1. (101) surface of α-cristobalite SiO₂ with a single-silanol density of 4.9 nm⁻², C atom (in C7H9MgO3; bonded to H and 2 C; C-C 1.37 to 1.50 Å) of the adsorbed product of the step O-Mg(EtCp)* + O3 → O-Mg(EtCpO3)* (earlier: Mg(EtCp)2 binds at O-H and loses EtCp as EtCpH), at a coverage of 0.61/nm²: r2SCAN ΔSCF on r2SCAN+rVV10 geometries (remark: not checked against measurements; the product may have lower forms) core-level C 1s binding-energy shift (relative to C bonded to H, 2 C and Mg in gaseous Mg(EtCp)2, C-C 1.42 Å, C-Mg 2.32 Å) -0.66 eV, initial-state part of the C 1s shift (relative to C bonded to H, 2 C and Mg in gaseous Mg(EtCp)2, C-C 1.42 Å, C-Mg 2.32 Å) -0.02 eV, final-state (screening) part of the C 1s shift (relative to C bonded to H, 2 C and Mg in gaseous Mg(EtCp)2, C-C 1.42 Å, C-Mg 2.32 Å) -0.64 eV